Calculated properties

Task: estimate the PBE+D3(BJ) result for an ultrathin sheet of Pt₄Se₇Te (space group Cm, #8) (2 layers) (remark: doubtful).
Answer: electron work function 4.93 eV

Q: What does r2SCAN meta-GGA give for the SrGaSiH (112̄0) surface (space group P3m1, #156) (4.2 Å film)?
A: The γ_surf is 0.86 J/m^2.

Task: estimate the HSEsol result for the NaAuTe (112̄0) surface (space group P6₃/mmc, #194) (9.4 Å film).
Answer: calculated band gap E_g 2.77 eV

Q: What does PW91 give for a Mg substitutional on Al (Mg_Al) in Cr3Si-type triniobium aluminide (25% Mg)?
A: The DOS within ~0.4 eV of E_F is 1.287 states/eV per atom.